DFT results

With HSE, we obtain for Ba2ScO3F (P4/nmm) (-1.6% uniaxial strain along [001]) a lowest optical-branch frequency at the BZ center (negative for an imaginary mode) of 46.38 cm⁻¹.